Computed values

formula	symmetry	theory	zero-point shift of the gap [meV]	shift of the gap at 300 K from the static crystal's [meV]	change of the gap with temperature near 300 K [meV/K]
CdZnS2	P-4m2	PBEsol's harmonic phonons, and in part a learned potential's expansion of a structure that it relaxed and DFT didn't	-85	-160	-0.376